DFT results

compound & system & theory & calculated minimum direct band gap [eV] & total energy per atom referenced to zero strain [meV/atom] & uniaxial stress σ (positive in tension) [GPa] \\
\hline
antiperovskite SnCa3O & -1.5% strain applied along the [111] axis & HSE06 hybrid DFT & 0.424 & 2.185 & -1.955 \\